| crystal | case | theory | remark | E<sub>ZPE</sub> [eV] |
|---|---|---|---|---|
| gaseous MoF5(NHtBu)⁺ | doublet, cation of: (tert-butylamido)pentafluoromolybdenum | ωB97X-D3(BJ) | the ion is at best metastable | 4.110 |
| gaseous Hf(OtBu)3⁻ | singlet, anion of: tris(tert-butoxo)hafnium | ωB97X-D3(BJ) | - | 10.216 |
| gaseous MoMe5⁻ | triplet, anion of: pentamethylmolybdenum | ωB97X-D3(BJ) | - | 4.699 |
| gaseous SnMe3(NC4H8)⁻ | doublet, anion of: trimethyl(pyrrolidino)tin | ωB97X-D3(BJ) | the ion is at best metastable | 6.077 |